First-principles data

We ran DFT-PBEsol on ZnNbF₆(112̄0) [R3̄, no. 148] (10.5 Å film) and found that its surface energy γ is 0.58 J/m2.

When the (100) surface of Sc3Pt2Al [Immm] (3.5 Å film) is calculated with r2SCAN+SOC (remark: doubtful: it includes the strain energy of another functional's geometry), the surface energy γ is 1.42 J/m2.

We ran DFT (r2SCAN) on Sc₅HfN₄(100) [C2/m, no. 12] (6.7 Å film) and found that its surface energy γ is 1.24 J/m2.

When RuNi(112̄0) [P3m1, no. 156] (3.9 Å film) is calculated with hybrid DFT (HSE06) (remark: doubtful: it includes the strain energy of another functional's geometry), the surface energy γ is 2.07 J/m2.